First-principles data

r2SCAN on HSE06 geometries gives a complex of a N self-interstitial and Si replacing Ga in wurtzite GaN (P6_3mc, hexagonal) (charge +1, spin 1/2, about Cs symmetry, nucleus: N with 1 N at 1.35 Å, 1 Si at 1.69 Å and 1 Ga at 1.94 Å, part of the defect, 1.35 Å from the atom with the most spin) a quadrupole coupling eQVzz/h of ¹⁴N of -5.27 MHz and a net spin on the atom (in its Voronoi cell) of 0.152 electrons. DD-PBE0 on HSE06 geometries predicts that Mn replacing B in c-BN (charge +1, spin 1/2, about D2d symmetry, nucleus: N with 3 B at 1.55 to 1.57 Å and 1 Mn at 1.75 Å, 1.75 Å from the atom with the most spin, mean of 4 alike) (remark: the sign means little, as η is near 1) has a quadrupole coupling eQVzz/h of ¹⁴N of -0.21 MHz. r2SCAN on HSE06 geometries predicts that a complex of Li replacing Al and Ca replacing Al in 2H-AlN (charge -2, spin 1/2, about Cs symmetry, nucleus: N with 4 Al at 1.86 to 1.92 Å, 2.81 Å from the atom with the most spin, mean of 2 alike) has a quadrupole coupling eQVzz/h of ¹⁴N of -0.32 MHz and a net spin on the atom (in its Voronoi cell) of 0.033 electrons. r2SCAN on HSE06 geometries predicts that a complex of Si on the N site and B replacing Si in β-Si3N4 (P6_3/m, hexagonal) (charge +1, spin 1/2, on the N site with 3 Si at a mean 1.73 Å, about C1 symmetry, nucleus: N with 1 B at 1.51 Å and 2 Si at 1.74 to 1.75 Å, 2.78 Å from the atom with the most spin) has a quadrupole coupling eQVzz/h of ¹⁴N of -1.82 MHz and a net spin on the atom (in its Voronoi cell) of 0.124 electrons.